Computed values

According to DFT-r2SCAN, InAs:C (F-43m, [C] = 1.1×10²¹ cm⁻³, 6.25% of the As sublattice) (ordered doping with neutral centers, lattice parameters constrained to undoped r2SCAN+rVV10 values, excluding spin-orbit coupling) (remark: the same calculation in HSE06 missed its lab check) has an optical effective mass of the valence-band holes of 0.523 m_0 and a bare plasma frequency ωp of 1.71 eV.